First-principles data

## gamma-copper iodide [F-43m], r2SCAN+rVV10 optimized structure
AFQMC results
cohesive energy: 2.84 eV/atom
expt.: cohesive energy = 2.66 eV per atom (heats of formation)